Relaxed structures from a DFT study of an N vacancy near the interface of Si3N4 on GaN(1-100)

They can include metastable forms and reference structures, such as a clean host or a free molecule. Learned potentials proposed many of the starting structures, and made any amorphous part.

A periodic cell (Ga80H18N149Si50, net moment 1 μB), relaxed in r2SCAN:
297
Lattice="12.7344 0 0 0 10.3688 0 -0.7444 -0.0573 24.4299" pbc="T T T"
H 7.721 9.905 0
Ga 7.802 2.579 0.447
Ga 4.705 2.403 0.51
Ga 10.964 2.434 0.52
N 1.442 9.611 0.622
Ga 1.495 2.513 0.674
N 4.601 4.44 0.673
N 10.858 4.447 0.72
N 1.348 4.56 0.662
N 7.68 4.595 0.656
N 10.857 9.679 0.687
Ga 1.306 7.681 0.89
Ga 4.581 7.708 0.896
Ga 7.731 7.694 0.949
Ga 10.855 7.712 0.917
N 4.761 9.66 0.873
N 7.789 9.634 0.982
N 9.36 1.942 1.538
Ga 12.552 10.327 1.52
N 3.111 1.907 1.626
N 12.565 1.913 1.555
N 6.285 1.965 1.603
Ga 2.967 5.121 1.622
Ga 9.372 0.003 1.735
Ga 6.147 5.115 1.728
Ga 9.291 5.119 1.698
Ga 12.478 5.125 1.657
N 2.939 7.076 1.748
Ga 3.052 10.316 1.654
Ga 6.247 0.031 1.813
N 6.123 7.051 1.835
N 12.446 7.086 1.819
N 9.3 7.058 1.861
Ga 9.355 2.547 3.439
Ga 12.538 2.534 3.434
N 12.539 9.705 3.417
Ga 3.037 2.546 3.467
Ga 6.204 2.558 3.472
N 2.979 4.499 3.471
N 6.157 4.495 3.544
N 9.319 4.488 3.521
N 12.512 4.486 3.49
N 2.991 9.685 3.486
Ga 2.957 7.723 3.568
Ga 6.144 7.74 3.619
Ga 9.326 7.738 3.633
Ga 12.497 7.745 3.6
N 6.184 9.699 3.603
N 9.37 9.702 3.55
N 1.409 1.92 4.376
N 4.609 1.92 4.423
N 7.785 1.921 4.42
N 10.952 1.918 4.389
Ga 1.377 5.132 4.412
Ga 4.554 5.144 4.445
Ga 10.925 5.132 4.439
Ga 1.386 10.336 4.384
Ga 10.976 10.336 4.421
Ga 7.744 5.145 4.47
N 1.366 7.09 4.476
N 4.54 7.096 4.497
N 7.73 7.095 4.525
N 10.92 7.088 4.517
Ga 4.567 10.339 4.452
Ga 7.783 10.343 4.478
Ga 1.393 2.552 6.241
N 1.382 9.694 6.23
Ga 10.944 2.547 6.255
Ga 4.584 2.563 6.271
Ga 7.764 2.559 6.275
N 1.386 4.504 6.26
N 4.562 4.514 6.284
N 7.738 4.506 6.298
N 10.921 4.498 6.281
Ga 1.371 7.735 6.3
Ga 4.551 7.745 6.321
Ga 7.732 7.742 6.34
Ga 10.917 7.731 6.333
N 4.553 9.7 6.277
N 7.764 9.695 6.291
N 10.96 9.69 6.26
N -0.191 1.911 7.189
N 2.982 1.928 7.188
N 6.17 1.934 7.214
N 9.359 1.916 7.197
Ga -0.211 5.129 7.193
Ga 2.971 5.149 7.208
Ga 9.326 5.136 7.225
Ga 6.15 5.154 7.226
N -0.218 7.084 7.215
N 2.957 7.102 7.221
N 6.137 7.108 7.245
N 9.319 7.089 7.242
Ga -0.188 10.326 7.19
Ga 2.957 10.341 7.179
Ga 6.159 10.349 7.17
Ga 9.365 10.331 7.176
Ga 2.985 2.58 9.035
N -0.211 4.482 9.031
Ga -0.242 7.72 9.04
Ga 2.954 7.752 9.044
N -0.182 9.677 9.027
N 2.961 9.708 9.012
N 6.155 9.721 8.98
N 9.347 9.676 8.987
Ga -0.19 2.531 9.05
Ga 9.35 2.548 9.052
Ga 6.169 2.589 9.07
N 2.986 4.529 9.055
N 6.148 4.532 9.065
N 9.296 4.496 9.063
Ga 9.288 7.722 9.074
Ga 6.136 7.766 9.075
Ga 4.569 0.031 9.871
Ga 7.76 -0.021 9.879
Ga 10.911 5.092 9.949
N 10.891 7.044 9.937
N 1.352 7.089 9.941
Ga 10.936 10.285 9.915
N 1.42 1.906 9.991
N 7.766 1.943 10.002
N 10.95 1.871 9.971
N 4.558 1.99 10.009
Ga 1.378 5.13 9.96
Ga 4.579 5.174 10.018
Ga 7.712 5.153 10.046
N 4.536 7.126 9.981
N 7.697 7.104 10.038
Ga 1.397 10.321 9.993
N 7.756 9.684 11.646
N 4.612 9.78 11.644
Ga 1.29 7.736 11.744
N 10.94 9.584 11.697
Ga 1.456 2.524 11.834
Ga 10.968 2.456 11.827
N 10.891 4.399 11.751
N 1.402 4.469 11.784
Ga 10.82 7.643 11.759
Ga 4.484 7.823 11.781
Ga 7.798 2.599 11.864
Ga 4.565 2.676 11.873
N 4.605 4.622 11.887
N 7.653 4.551 11.909
Ga 7.644 7.76 11.897
N 1.427 9.693 11.854
Ga 6.223 0.051 12.548
N -0.312 6.96 12.62
Ga 9.354 10.146 12.635
N -0.102 1.851 12.745
N 6.171 1.972 12.651
Ga -0.243 4.962 12.701
N 2.848 7.107 12.7
Ga 3.134 -0.029 12.765
N 9.377 1.738 12.798
Ga 9.326 4.963 12.792
Ga 2.937 5.173 12.764
N 9.259 6.947 12.776
Ga -0.233 10.246 12.754
N 5.994 7.374 12.941
N 3.034 1.935 12.978
Ga 6.114 5.307 13.056
H 6.162 2.15 13.658
N 3.83 9.177 14.147
H 11.958 9.908 14.144
Si 2.658 7.991 14.223
N 8.952 9.211 14.229
N -0.343 4.042 14.337
Si -0.31 7.419 14.286
Si -0.119 2.384 14.45
N 9.273 3.892 14.377
N 3.155 4.361 14.421
Si 5.443 8.567 14.365
N 6.359 9.983 14.378
Si 9.567 2.202 14.52
Si 9.264 7.552 14.455
Si 2.91 2.673 14.646
N 1.042 8.453 14.601
N 6.002 5.016 15.012
N 10.872 7.517 14.959
N 11.156 1.784 15.129
Si 7.86 10.058 15.202
N 1.392 2.152 15.376
N 0.279 6.28 15.396
Si 4.457 4.442 15.54
N 8.402 6.341 15.517
H 11.158 0.867 15.56
N 8.563 1.248 15.641
N 2.861 7.153 15.682
N 4.269 2.673 15.813
Si -0.388 4.828 15.835
N 5.557 7.591 15.765
Si 9.152 4.696 15.862
H 10.937 7.316 15.951
Si 6.739 6.325 16.062
Si 1.255 7.439 16.08
H 7.298 3.527 16.431
N 10.754 4.862 16.509
N 7.66 9.075 16.573
Si 4.172 7.13 16.692
H 6.681 8.842 16.71
N 2.197 0.101 16.869
N 8.211 3.581 16.886
N 4.233 5.391 17.006
Si 1.589 1.746 17.11
H 1.57 4.855 17.081
N 0.625 4.505 17.207
Si 8.616 1.908 17.314
Si 4.404 2.261 17.48
N 0.758 8.016 17.549
H 9.866 9.802 17.614
Si 1.007 9.714 17.828
N 6.554 6.285 17.944
N 12.013 9.945 17.934
N 4.757 0.617 18.017
Si 8.492 9.499 17.981
N 2.814 2.502 18.111
Si 10.835 5.351 18.12
N 3.817 8.12 18.069
Si 3.405 9.86 18.079
N 0.204 2 18.23
N 7.702 0.703 18.335
N 10.073 2.124 18.285
N 5.539 3.328 18.312
Si 5.308 5.119 18.307
N 10.87 7.047 18.3
Si 12.055 8.213 18.466
Si 11.481 1.054 18.694
Si 0.343 3.701 18.69
H 2.218 6.287 18.905
N 9.312 5.137 18.975
N 8.434 8.103 18.994
Si 6.162 0.327 19.051
N 11.56 4.228 19.224
N 2.057 9.846 19.212
Si 6.829 7.546 19.293
Si 9.955 3.528 19.423
Si 9.503 6.845 19.393
Si 3.361 7.053 19.407
N 6.017 9.052 19.421
Si 2.699 2.841 19.82
N 4.65 5.89 19.754
N 1.528 4.119 19.884
H 7.513 4.356 19.9
Si 5.726 2.856 19.998
N -0.153 8.368 20.075
H 5.306 8.966 20.144
N 11.087 0.489 20.373
N 5.899 1.22 20.532
Si 1.473 8.944 20.51
N 4.194 3.322 20.565
N 7.029 3.767 20.575
N 2.857 7.905 20.827
N 2.093 1.73 20.949
H -0.584 3.33 20.935
N 9.521 2.849 20.966
N 9.987 6.894 20.998
N 6.847 7.222 21.005
Si 4.327 4.9 21.182
H 10.726 6.211 21.183
Si 11.876 9.509 21.171
H 2.777 1.078 21.308
H 6.561 6.297 21.285
Si 1.963 5.012 21.369
Si 10.683 1.732 21.58
N -0.571 2.567 21.605
N 0.698 9.749 21.834
Si 8.058 3.225 21.867
Si 1.039 2.332 22.144
Si 5.878 1.028 22.31
N 1.318 6.359 22.314
H 11.636 3.927 22.444
Si 9.776 7.822 22.378
Si 6.925 8.268 22.438
Si 2.628 7.535 22.516
N 10.972 9.055 22.524
N 1.421 3.938 22.6
N 5.448 4.877 22.614
N 8.506 9.025 22.635
N 5.741 9.601 22.685
N 8.451 4.606 22.846
N 7.133 2.099 22.906
N 11.533 4.871 22.855
N 2.708 9.203 23.143
N 10.178 1.316 23.204
N 4.436 1.274 23.342
Si 0.446 5.173 23.368
Si 9.837 10.019 23.381
Si 1.225 10.093 23.398
Si 3.994 5.161 23.53
Si 9.988 5.153 23.546
Si 6.944 5.324 23.459
N 1.07 1.404 23.562
N 3.704 6.835 23.631
N 6.857 7.021 23.631
Si 4.209 9.942 23.563
N 9.898 6.814 23.719
H 0.125 6.824 24.027

A periodic cell (Ga80H18N149Si50, charge -1), relaxed in r2SCAN:
297
Lattice="12.7344 0 0 0 10.3688 0 -0.7444 -0.0573 24.4299" pbc="T T T"
H 7.796 9.914 0.026
Ga 4.78 2.5 0.475
Ga 11.025 2.454 0.534
Ga 7.877 2.618 0.461
N 4.648 4.499 0.549
N 1.509 9.677 0.607
Ga 1.559 2.533 0.702
N 1.435 4.563 0.667
N 10.913 9.696 0.693
N 10.958 4.468 0.782
N 7.875 4.605 0.827
Ga 1.502 7.726 0.762
Ga 4.715 7.694 0.865
Ga 10.955 7.736 0.905
N 4.834 9.666 0.891
Ga 7.845 7.716 0.995
N 7.861 9.657 1.012
Ga 12.615 10.349 1.51
N 3.184 1.933 1.623
N 12.628 1.931 1.569
N 6.342 1.998 1.604
N 9.436 1.955 1.565
Ga 3.093 5.137 1.567
Ga 3.134 10.346 1.648
Ga 6.21 5.11 1.664
Ga 12.58 5.137 1.656
N 3.06 7.097 1.721
N 12.63 7.111 1.684
Ga 9.442 0.025 1.755
Ga 6.31 0.065 1.815
Ga 9.425 5.143 1.798
N 6.225 7.055 1.841
N 9.433 7.089 1.898
Ga 12.596 2.554 3.436
N 3.047 4.521 3.447
N 12.598 9.714 3.403
Ga 3.099 2.567 3.455
Ga 6.258 2.584 3.462
Ga 9.417 2.563 3.453
N 6.206 4.519 3.525
N 12.586 4.512 3.495
Ga 3.038 7.738 3.535
Ga 12.604 7.752 3.52
N 3.049 9.702 3.48
N 9.406 4.498 3.603
Ga 6.21 7.753 3.612
N 6.239 9.716 3.607
N 9.429 9.724 3.573
Ga 9.409 7.765 3.656
N 1.468 1.936 4.375
N 4.664 1.936 4.423
N 7.836 1.939 4.424
N 11.018 1.93 4.401
Ga 1.457 5.148 4.399
Ga 4.614 5.159 4.428
N 1.444 7.106 4.45
Ga 1.443 10.35 4.371
Ga 11.042 10.349 4.422
Ga 4.621 10.355 4.446
Ga 7.832 -0.007 4.481
Ga 7.791 5.159 4.463
Ga 11.009 5.151 4.465
N 4.605 7.113 4.494
N 7.8 7.112 4.526
N 11.032 7.109 4.49
Ga 1.435 2.563 6.235
N 1.417 9.705 6.223
Ga 4.622 2.577 6.264
Ga 7.799 2.574 6.271
Ga 10.987 2.559 6.258
N 1.429 4.517 6.254
N 4.598 4.527 6.277
N 7.768 4.521 6.299
N 10.971 4.51 6.301
Ga 1.416 7.746 6.277
Ga 10.979 7.743 6.314
Ga 4.591 7.757 6.312
Ga 7.773 7.754 6.336
N 4.588 9.713 6.276
N 7.797 9.708 6.296
N 11.001 9.701 6.264
Ga 6.191 -0.009 7.17
N -0.149 1.92 7.191
N 3.019 1.937 7.187
N 6.204 1.945 7.215
N 9.394 1.927 7.195
Ga -0.163 5.139 7.197
Ga 9.359 5.147 7.215
Ga 3.011 5.159 7.203
Ga 6.18 5.165 7.224
N -0.167 7.094 7.211
N 2.995 7.113 7.215
N 6.176 7.119 7.245
N 9.369 7.101 7.225
Ga -0.15 10.335 7.189
Ga 9.399 10.341 7.174
Ga 2.99 10.351 7.174
Ga -0.173 2.535 9.049
Ga 3.004 2.585 9.032
Ga 9.362 2.555 9.046
N -0.194 4.487 9.034
Ga -0.224 7.726 9.035
Ga 2.97 7.758 9.039
N -0.17 9.682 9.027
N 2.973 9.713 9.009
N 6.166 9.728 8.981
N 9.357 9.682 8.985
Ga 6.183 2.596 9.067
N 3.002 4.535 9.053
N 6.157 4.539 9.064
N 9.302 4.503 9.054
Ga 9.304 7.728 9.06
Ga 6.149 7.773 9.075
Ga 4.579 0.034 9.873
Ga 7.769 -0.018 9.881
Ga 10.916 5.096 9.936
N 10.902 7.048 9.926
N 1.367 7.093 9.94
Ga 10.944 10.287 9.914
N 1.437 1.908 9.986
N 7.778 1.946 9.999
N 10.96 1.873 9.963
N 4.573 1.993 10.009
Ga 1.392 5.134 9.958
Ga 4.589 5.178 10.023
Ga 7.718 5.158 10.043
N 4.547 7.13 9.985
N 7.711 7.11 10.034
Ga 1.408 10.323 9.991
N 7.741 9.681 11.648
N 4.6 9.777 11.645
N 10.866 4.397 11.733
Ga 1.277 7.734 11.744
N 10.922 9.579 11.696
Ga 1.449 2.522 11.829
Ga 10.952 2.454 11.819
N 1.391 4.467 11.778
Ga 10.798 7.639 11.751
Ga 4.467 7.82 11.79
Ga 7.787 2.599 11.862
Ga 4.561 2.676 11.872
N 4.592 4.624 11.893
N 7.631 4.551 11.903
Ga 7.625 7.757 11.9
N 1.415 9.691 11.851
Ga 6.207 0.043 12.556
N -0.337 6.955 12.604
Ga 9.338 10.139 12.643
N -0.121 1.844 12.718
N 6.164 1.967 12.652
Ga -0.263 4.959 12.675
N 2.826 7.106 12.713
Ga -0.248 10.241 12.749
Ga 3.118 -0.031 12.761
N 9.361 1.73 12.79
Ga 9.305 4.954 12.785
Ga 2.919 5.173 12.769
N 9.235 6.939 12.776
N 3.028 1.932 12.963
N 5.972 7.372 12.952
Ga 6.09 5.309 13.077
H 6.159 2.15 13.658
N 3.786 9.178 14.15
H 11.937 9.929 14.142
Si 2.61 7.995 14.24
N 8.907 9.197 14.23
N -0.426 4.025 14.291
Si -0.354 7.408 14.271
Si -0.157 2.373 14.421
N 9.196 3.875 14.365
N 3.112 4.351 14.419
Si 5.394 8.564 14.384
N 6.318 9.974 14.385
Si 9.524 2.191 14.517
Si 9.214 7.539 14.46
Si 2.887 2.661 14.636
N 0.987 8.441 14.601
N 10.828 7.509 14.948
N 5.944 5.023 15.031
N 11.119 1.779 15.111
Si 7.819 10.04 15.211
N 1.361 2.106 15.317
N 0.229 6.254 15.363
N 8.323 6.339 15.52
H 11.122 0.881 15.579
N 8.515 1.231 15.634
Si 4.402 4.439 15.556
N 2.8 7.166 15.701
N 4.234 2.668 15.818
Si 9.051 4.681 15.847
Si 12.24 4.819 15.78
N 5.483 7.595 15.79
H 10.903 7.336 15.945
Si 6.661 6.329 16.103
Si 1.186 7.411 16.086
H 7.188 3.532 16.466
N 10.654 4.875 16.472
N 7.609 9.057 16.581
Si 4.1 7.127 16.732
H 6.623 8.845 16.711
N 2.104 0.008 16.852
N 8.121 3.562 16.878
Si 1.516 1.652 17.036
H 1.472 4.728 17.002
N 4.145 5.385 17.006
N 0.513 4.412 17.099
Si 8.516 1.882 17.311
Si 4.334 2.248 17.497
N 0.665 7.952 17.561
H 9.771 9.778 17.685
Si 0.914 9.653 17.837
N 11.908 9.857 17.941
N 4.679 0.602 18.038
N 6.426 6.295 17.995
Si 8.39 9.481 18.023
N 0.066 1.877 18.064
N 2.718 2.399 18.051
Si 10.718 5.32 18.102
N 3.727 8.112 18.11
Si 3.324 9.842 18.088
N 7.593 0.688 18.342
N 9.963 2.063 18.272
N 10.781 7.009 18.33
N 5.416 3.344 18.37
Si 5.162 5.129 18.361
Si 0.171 3.55 18.52
Si 11.976 8.156 18.508
Si 11.371 0.984 18.655
H 2.013 6.36 18.919
N 9.211 5.114 18.979
N 8.327 8.079 19.035
Si 6.064 0.356 19.11
N 11.438 4.135 19.116
N 1.971 9.808 19.216
Si 9.845 3.484 19.406
Si 9.405 6.814 19.416
Si 6.715 7.544 19.369
Si 3.197 7.055 19.452
N 5.936 9.077 19.507
N 1.306 3.855 19.705
Si 2.567 2.74 19.765
N 4.449 5.898 19.767
H 7.405 4.394 19.949
Si 5.572 2.942 20.1
N -0.227 8.387 20.112
H 5.252 8.999 20.256
N 11.061 0.522 20.38
N 3.981 3.368 20.547
N 5.785 1.276 20.577
N 6.982 3.742 20.604
Si 1.391 8.961 20.551
H -0.593 3.298 20.842
Si 1.31 5.183 20.864
N 2.678 7.868 20.936
N 2.033 1.66 20.965
N 9.481 2.845 20.97
N 9.929 6.876 21.011
Si 3.613 4.963 21.078
N 6.742 7.19 21.071
H 10.709 6.228 21.155
Si 11.833 9.551 21.188
H 2.799 1.164 21.407
H 6.383 6.292 21.39
Si 10.679 1.775 21.591
N -0.582 2.624 21.604
Si 8.03 3.253 21.902
N 0.651 9.754 21.887
Si 1.054 2.449 22.122
Si 5.913 1.055 22.344
H 11.68 3.983 22.389
Si 9.758 7.813 22.392
N 1.486 4.084 22.47
Si 6.927 8.255 22.487
N 10.964 9.039 22.533
N 8.512 9.035 22.639
Si 2.659 7.664 22.662
N 5.773 9.621 22.729
H 0.252 7.29 22.776
N 7.216 2.052 22.938
N 8.565 4.57 22.918
N 5.777 4.666 22.928
N 11.598 4.871 22.927
N 10.229 1.321 23.219
N 2.751 9.332 23.16
Si 4.264 5.206 23.274
N 4.481 1.319 23.366
Si 0.51 5.081 23.394
N 1.008 6.898 23.35
Si 9.849 10.029 23.386
Si 1.257 10.206 23.392
N 1.097 1.515 23.546
Si 10.061 5.147 23.596
Si 7.107 5.313 23.618
N 3.849 6.885 23.555
Si 4.268 10.001 23.6
N 9.962 6.815 23.732
N 6.994 7.032 23.695

A periodic cell (Ga80H18N149Si50, charge +1), relaxed in r2SCAN:
297
Lattice="12.7344 0 0 0 10.3688 0 -0.7444 -0.0573 24.4299" pbc="T T T"
H 7.754 9.927 0.008
Ga 4.737 2.464 0.496
Ga 10.98 2.451 0.531
Ga 7.832 2.596 0.455
N 4.593 4.499 0.552
N 1.481 9.71 0.593
Ga 1.514 2.531 0.724
N 10.883 4.468 0.742
N 1.387 4.571 0.669
N 7.733 4.61 0.688
N 10.879 9.699 0.69
Ga 1.443 7.76 0.79
Ga 4.649 7.747 0.939
Ga 10.897 7.739 0.903
N 4.796 9.696 0.882
Ga 7.783 7.72 0.965
N 7.817 9.659 0.99
N 9.385 1.959 1.545
Ga 12.575 10.356 1.521
N 3.148 1.949 1.628
N 12.583 1.941 1.561
N 6.304 2.002 1.6
Ga 3.025 5.16 1.612
Ga 9.399 0.023 1.75
Ga 6.162 5.133 1.693
Ga 9.322 5.139 1.734
Ga 12.503 5.145 1.663
N 2.994 7.114 1.746
N 12.572 7.117 1.677
Ga 3.094 10.363 1.665
Ga 6.281 0.066 1.826
N 6.176 7.067 1.843
N 9.36 7.08 1.867
Ga 12.557 2.556 3.445
N 12.567 9.716 3.396
Ga 3.064 2.571 3.476
Ga 6.224 2.581 3.476
Ga 9.376 2.562 3.451
N 3.009 4.525 3.45
N 6.167 4.519 3.516
N 9.344 4.502 3.54
N 12.541 4.514 3.482
Ga 12.558 7.755 3.528
N 3.017 9.71 3.481
Ga 2.991 7.749 3.571
Ga 6.178 7.758 3.631
Ga 9.361 7.758 3.641
N 6.207 9.718 3.604
N 9.394 9.719 3.557
N 1.431 1.939 4.37
N 4.632 1.938 4.423
N 7.803 1.937 4.418
N 10.977 1.929 4.388
Ga 1.41 5.151 4.41
Ga 4.579 5.164 4.445
Ga 10.952 5.15 4.446
Ga 11.005 10.346 4.421
Ga 1.409 10.353 4.382
Ga 7.804 -0.01 4.487
Ga 7.757 5.159 4.467
N 1.396 7.107 4.454
N 4.569 7.115 4.496
N 7.765 7.109 4.524
N 10.982 7.106 4.474
Ga 4.592 10.357 4.459
Ga 1.41 2.562 6.243
N 1.404 4.515 6.249
N 1.396 9.704 6.221
Ga 4.6 2.574 6.277
Ga 7.776 2.569 6.279
Ga 10.96 2.556 6.259
N 4.576 4.524 6.277
N 7.745 4.516 6.291
N 10.939 4.508 6.277
Ga 1.387 7.745 6.291
Ga 10.949 7.739 6.312
Ga 4.568 7.756 6.327
Ga 7.751 7.751 6.345
N 4.567 9.71 6.277
N 7.776 9.704 6.292
N 10.978 9.697 6.254
Ga 6.171 -0.014 7.176
N -0.175 1.917 7.184
N 2.996 1.934 7.186
N 6.183 1.941 7.215
N 9.372 1.921 7.192
Ga -0.194 5.136 7.193
Ga 9.337 5.143 7.219
Ga 2.986 5.157 7.209
Ga 6.16 5.161 7.231
N -0.198 7.09 7.207
N 2.97 7.11 7.216
N 6.154 7.115 7.246
N 9.347 7.096 7.225
Ga -0.173 10.332 7.19
Ga 2.969 10.348 7.182
Ga 9.379 10.336 7.176
Ga -0.183 2.531 9.049
Ga 9.353 2.549 9.05
Ga 2.993 2.58 9.037
N -0.204 4.483 9.026
Ga -0.235 7.721 9.039
Ga 2.959 7.753 9.047
N -0.177 9.677 9.022
N 2.965 9.708 9.011
N 6.156 9.721 8.983
N 9.349 9.676 8.982
Ga 6.173 2.589 9.073
N 2.993 4.529 9.052
N 6.148 4.533 9.066
N 9.295 4.498 9.054
Ga 9.296 7.722 9.067
Ga 6.139 7.767 9.083
Ga 4.57 0.026 9.879
Ga 7.761 -0.024 9.881
Ga 10.911 5.09 9.938
N 10.895 7.042 9.932
N 1.357 7.088 9.944
Ga 10.938 10.283 9.909
N 1.426 1.903 9.986
N 7.77 1.94 9.999
N 10.954 1.869 9.962
N 4.563 1.987 10.011
Ga 1.384 5.129 9.958
Ga 4.58 5.172 10.026
Ga 7.712 5.153 10.046
N 4.538 7.124 9.991
N 7.703 7.103 10.038
Ga 1.401 10.317 9.993
N 7.743 9.676 11.648
N 10.88 4.394 11.739
N 10.929 9.576 11.687
N 4.602 9.769 11.652
Ga 1.453 2.518 11.829
Ga 10.964 2.45 11.818
N 1.399 4.464 11.78
Ga 10.81 7.636 11.757
Ga 1.286 7.727 11.751
Ga 4.472 7.812 11.799
Ga 7.79 2.592 11.861
Ga 4.565 2.669 11.874
N 7.639 4.545 11.909
N 4.595 4.617 11.899
Ga 7.633 7.753 11.904
N 1.423 9.683 11.855
Ga 6.211 0.038 12.556
N -0.324 6.96 12.626
Ga 9.345 10.138 12.627
N -0.107 1.833 12.729
N 6.168 1.961 12.654
Ga -0.251 4.96 12.678
N 2.832 7.1 12.73
Ga -0.244 10.234 12.741
N 9.373 1.729 12.787
Ga 9.316 4.953 12.782
Ga 2.924 5.165 12.777
N 9.246 6.935 12.781
Ga 3.124 10.329 12.769
N 3.033 1.926 12.971
N 5.981 7.363 12.965
Ga 6.099 5.3 13.069
H 6.162 2.143 13.66
H 11.943 9.888 14.129
N 3.808 9.172 14.165
N 8.935 9.201 14.22
N -0.361 4.019 14.3
Si -0.336 7.424 14.292
Si 2.634 7.989 14.255
Si -0.127 2.362 14.431
N 9.24 3.877 14.368
N 3.127 4.344 14.436
Si 5.415 8.556 14.392
N 6.337 9.968 14.388
Si 9.554 2.19 14.505
Si 9.237 7.543 14.459
Si 2.903 2.65 14.636
N 1.016 8.449 14.636
N 5.963 5.012 15.038
N 10.844 7.507 14.969
N 11.145 1.775 15.117
Si 7.845 10.043 15.194
N 1.391 2.09 15.352
N 0.245 6.272 15.395
H 11.143 0.853 15.54
N 8.358 6.329 15.533
N 8.546 1.234 15.626
Si 4.422 4.428 15.563
N 2.833 7.164 15.728
N 4.253 2.652 15.82
Si 9.103 4.68 15.849
Si -0.438 4.814 15.78
N 5.518 7.589 15.814
H 10.912 7.295 15.957
Si 6.693 6.31 16.085
Si 1.219 7.419 16.105
H 7.248 3.524 16.462
N 10.712 4.85 16.482
N 7.652 9.056 16.563
H 6.672 8.822 16.699
Si 4.134 7.114 16.751
N 2.182 0.019 16.91
N 8.174 3.563 16.889
H 1.541 4.749 16.982
N 4.181 5.37 17.038
Si 1.586 1.662 17.071
N 0.589 4.42 17.101
Si 8.58 1.884 17.289
Si 4.383 2.223 17.482
N 0.741 7.956 17.605
H 9.847 9.78 17.624
Si 0.986 9.657 17.877
N 4.739 0.581 18.036
N 6.478 6.269 18.016
Si 8.47 9.477 17.975
N 11.983 9.873 17.957
N 0.153 1.893 18.128
N 2.793 2.428 18.109
Si 10.799 5.315 18.096
Si 3.39 9.819 18.131
N 3.778 8.075 18.167
N 7.677 0.683 18.325
N 10.036 2.079 18.261
N 5.491 3.31 18.332
N 10.855 7.001 18.323
Si 5.224 5.099 18.359
Si 0.272 3.57 18.522
Si 12.029 8.166 18.504
Si 11.431 0.998 18.66
H 2.128 6.268 18.915
N 9.292 5.104 18.975
N 8.409 8.073 18.984
Si 6.151 0.319 19.061
N 11.536 4.148 19.15
Si 6.804 7.542 19.315
N 2.043 9.798 19.275
Si 9.915 3.483 19.387
Si 9.473 6.812 19.388
Si 3.256 7.002 19.492
N 6.01 9.052 19.458
N 1.422 3.956 19.724
Si 2.684 2.814 19.816
N 4.507 5.827 19.838
H 7.487 4.337 19.874
Si 5.697 2.849 20.01
N -0.214 8.379 20.126
H 5.32 8.975 20.199
N 11.071 0.518 20.375
N 5.896 1.222 20.541
N 4.161 3.317 20.601
N 7.007 3.773 20.575
Si 1.399 8.937 20.568
H 12.081 3.257 20.819
Si 0.996 5.163 20.862
N 2.083 1.759 20.997
N 9.503 2.846 20.951
N 9.934 6.879 21.002
N 6.798 7.228 21.026
N 2.618 7.74 20.971
H 10.687 6.212 21.183
Si 11.833 9.55 21.186
Si 4.412 4.845 21.302
H 6.633 6.277 21.317
H 2.803 1.209 21.454
Si 10.67 1.75 21.587
N -0.598 2.621 21.611
Si 8.056 3.243 21.863
N 0.65 9.779 21.881
Si 1.04 2.497 22.116
Si 5.908 1.051 22.315
H 11.638 3.983 22.409
N 1.354 4.215 22.37
Si 9.739 7.829 22.371
Si 6.911 8.278 22.453
N 10.952 9.044 22.528
N 8.493 9.045 22.637
N 5.577 4.862 22.666
Si 2.582 7.687 22.695
N 5.751 9.627 22.702
H 0.157 7.354 22.823
N 7.166 2.111 22.91
N 8.49 4.609 22.853
N 11.54 4.896 22.906
N 2.732 9.363 23.13
N 10.195 1.323 23.21
N 4.475 1.33 23.346
Si 4.054 5.281 23.415
N 0.923 6.932 23.364
Si 9.833 10.028 23.39
Si 1.244 10.249 23.387
N 1.111 1.573 23.54
Si 0.427 5.127 23.455
Si 7.015 5.336 23.504
Si 9.987 5.169 23.575
N 3.733 6.929 23.643
Si 4.251 10.013 23.588
N 9.901 6.83 23.717
N 6.892 7.035 23.653
